Calculated properties

compound, system, functional, remark, min. Ni-Cl Wiberg bond order (WBO), max. WBI(Ni–Cl), WBI of the Ni–O(hydroxide) bond, Wiberg bond index (WBI) of the Ni–water bond
[NiCl3(OH)(H2O)]²⁻(aq), "distorted trigonal bipyramidal, triplet", ωB97M-V/SMD//B3LYP-D4 with no outer waters, a species may have a lower form, 0.22, 0.27, 0.30, 0.10